{"compound": "BN", "space_group": "F-43m", "system": "V_B center, charge 0, spin 3/2, about Td symmetry, nucleus: B with 4 N at 1.56 Å, 3.85 Å from the atom with the most spin, mean of 12 alike", "method": "r2SCAN on HSE06 geometries", "remark": "in a test radical the isotropic part was over 25% off the all-electron value", "isotropic hyperfine parameter a for ¹¹B [MHz]": 0.43, "¹¹B anisotropic hyperfine constant b (A∥ = a + 2b) [MHz]": 0.31}